Computed values

Formula; Space group; Functional; D_calc [g/cm^3]; Formation energy with respect to competing phases [meV/atom]; Crystal binding energy relative to isolated atoms [eV per atom]
GeReO4; C2/m; r²SCAN; 8.83; 64; 5.46